Calculated properties

Q: What does PBE give for a sheet of GaTe (remark: doubtful)?
A: The mh* (harmonic average over directions) is 2.191 m_e.

Task: estimate the revPBE result for zinc-blende CdTe (F-43m) (+2.4% uniaxial strain along [110], other dimensions held).
Answer: mh* (harmonic average over directions) 0.220 m_e
As measured, unstrained CdTe (F-43m) has a hole mass of 0.72 m_e.